DFT results

When orthorhombic TiTa2ZrB4 (Pmm2) is calculated with DFT (PBEsol), the ρ(300 K) is 15 μΩ·cm.
We ran Stillinger-Weber (force field) on tetragonal ZnCd2SeTe2 (I-4m2) (sheared by +2.4% between the [001] and [100] axes) and found that its E_strain is 1.365 meV atom⁻¹ and its τ is 0.618 GPa.
We ran DD-r²SCANH on tetragonal B3N2P (I-4m2) (ε_biax = -1.5% in the (110) plane) and found that its calculated electronic band gap is 2.3 eV.
When tetragonal TiRb2Cl4Br2 (I4/mmm) (ε_biax = +1.6% in the (001) plane) is calculated with r2SCAN meta-GGA, the lowest zone-center optical phonon frequency (negative if imaginary) is 22.83 1/cm.
We ran optB86b-vdW on RhGaS (Pmn21) and found that its calculated minimum direct band gap is 0.615 eV.
We ran r2SCAN meta-GGA on anti-CdI2-type ditungsten carbide and found that its ρ(300 K) is 16 μΩ·cm. As measured, W2C (α) has a resistivity of 80 μΩ cm (298 K).
When In3GaAlN5 (R3m) (+3% biaxial strain in the (10-10) plane, other dimensions held) is calculated with r2SCAN meta-GGA, the E_strain is 27.75 meV atom⁻¹ and the average in-plane stress (tensile positive) is 10.14 GPa.
When WNbRuNi (P-1) is calculated with DFT (PBEsol), the highest zone-center phonon frequency of the computed cell is 257.3 1/cm.
We ran r2SCAN meta-GGA on cubic Mg3NBi (Pm-3m) (at 15 GPa) and found that its calculated minimum direct band gap is 1.329 eV.
We ran HSE06 hybrid DFT on tetragonal Si3C (P-4m2) (ε_biax = +0.8% in the (001) plane) and found that its calculated electronic band gap is 0.0 eV.
We ran GFN1-xTB (tight binding) on orthorhombic HfSi3C4 (Amm2) (remark: without LO-TO splitting) and found that its top zone-centre optical mode is 768 1/cm.
We ran DFT (PBEsol) on chalcopyrite ZnSiSb2 (ε_biax = +1% in the (100) plane) and found that its V/N is 27 A^3/atom.
We ran r2SCAN meta-GGA on trigonal ZnHgMg2S4 (P3m1) (at 2 GPa) (remark: without LO-TO splitting) and found that its top zone-centre optical mode is 400 1/cm.
We ran PET-OMAD-S+D3(BJ) (machine-learned potential) on monoclinic W4Zn3CdO16 (P2) and found that its bulk modulus B is 153 GPa.
When rhombohedral ZnCd4SSe4 (R3m) is calculated with DFT (PBEsol), the lowest zone-center optical phonon frequency (negative if imaginary) is 24.99 1/cm.
We ran r2SCAN meta-GGA on trigonal Al4AsSb3 (P3m1) and found that its ΔH_f is -0.3 eV per atom.